Calculated properties

| crystal | space group | functional | result |
|---|---|---|---|
| monoclinic Fe2P3Se | Pm, no. 6 | r2SCAN | elastic modulus c44 105 GPa; elastic modulus c55 172 GPa; elastic modulus c66 171 GPa; elastic modulus c15 -9.1 GPa; elastic modulus c25 -3.6 GPa; elastic modulus c35 -6.3 GPa |
| Au7In2SnBi2 | C2/m | r2SCAN | Fermi-level density of states 0.38 per eV per atom |